formula  case  functional  remark  baseline mean ICOHP per surviving Ti–O back bond, prior to modification, surface Ti that goes on to bond 1 added Cl [eV]  mean ICOHP per intact Ti–O back bond in the modified surface, surface Ti carrying 1 added Cl [eV]
HCl-adsorbed anatase TiO2(101) (3.4 HCl/nm², initially bare)  in-plane supercell area: 1.16 nm2  r2SCAN+rVV10  from a provisional projection  -4.78  -3.99